Computed values

- amorphous Ga-Zn-O with Ga:Zn = 5:1, O atom (neighbours Ga at 1.91 Å (which has 4 O), Ga at 1.92 Å (4 O), Ga at 1.95 Å (5 O); 1.63 Å from the defect) at an O vacancy (charge +2; the missing O was bonded to 2 Ga and 1 Zn; nearest metals Ga at 1.8 Å, Zn at 2.4 Å, Ga at 2.5 Å, Ga at 3.2 Å and Ga at 3.5 Å), 1 eV broadening, energy scale calibrated to ZnO's measured peak: r²SCAN with a full core hole (remark: not checked against measurements; a learned potential made the glass) peak cross-section of the O K-edge absorption (1st of 3 peaks) 1.41 Mb, peak cross-section of the O K-edge absorption (2nd of 3 peaks) 0.83 Mb, peak cross-section of the O K-edge absorption (3rd of 3 peaks) 0.65 Mb
- amorphous multicomponent oxide with In, Ga and Zn cations in a mole ratio of 2:1:3, O atom (neighbours Ga at 1.77 Å (which has 4 O), Zn at 1.88 Å (4 O), Zn at 1.97 Å (4 O)), defect-free, quenched sample 2, 1 eV broadening, energy scale calibrated to ZnO's measured peak: r²SCAN with a full core hole (remark: not checked against measurements; a learned potential made the glass) peak cross-section of the O K-edge absorption (1st of 2 peaks) 1.13 Mb, peak cross-section of the O K-edge absorption (2nd of 2 peaks) 0.54 Mb
- InGaZnO4 in a low-density amorphous state at 5.53 g/cm³, O atom (neighbours In at 2.04 Å (which has 4 O), In at 2.13 Å (5 O), In at 2.16 Å (6 O)), defect-free, quenched sample 7, 1 eV broadening, energy scale calibrated to ZnO's measured peak: r²SCAN with half a core hole (remark: not checked against measurements; a learned potential made the glass) peak cross-section of the O K-edge absorption (1st of 6 peaks) 0.85 Mb, peak cross-section of the O K-edge absorption (2nd of 6 peaks) 0.85 Mb, peak cross-section of the O K-edge absorption (3rd of 6 peaks) 0.74 Mb, peak cross-section of the O K-edge absorption (4th of 6 peaks) 0.83 Mb, peak cross-section of the O K-edge absorption (5th of 6 peaks) 0.49 Mb, peak cross-section of the O K-edge absorption (6th of 6 peaks) 0.52 Mb
- amorphous multicomponent oxide with In, Ga and Zn cations in a mole ratio of 3:1:2, O atom (neighbours Ga at 1.84 Å (which has 4 O), Zn at 1.95 Å (4 O), Ga at 1.96 Å (5 O); 2.96 Å from the defect) at an O vacancy (charge 0; the missing O was bonded to 1 In, 1 Ga and 2 Zn; nearest metals In at 1.4 Å, Zn at 1.8 Å, Zn at 2.6 Å, Ga at 3.0 Å and Ga at 3.6 Å), 1 eV broadening, energy scale calibrated to ZnO's measured peak: r²SCAN with a full core hole (remark: not checked against measurements; a learned potential made the glass) peak cross-section of the O K-edge absorption (1st of 2 peaks) 1.44 Mb, peak cross-section of the O K-edge absorption (2nd of 2 peaks) 0.82 Mb